First-principles data

Formula & Case & Functional & Remark & Lowest-formation-energy charge state with the Fermi level at the valence band edge of amorphous InGaZnO₄ [e] & Stable defect charge for the Fermi level at the bottom of the conduction band of amorphous InGaZnO₄ [e] \\
\hline
aluminum on the gallium site with added fluorine near the interface of a-HfO₂ on a-InGaZnO₄ & 2.9 Å into the a-InGaZnO₄ from interface 1 & TASK & one site in one model; shallow levels aren't counted; its depth differs with its charge & 1 & -1 \\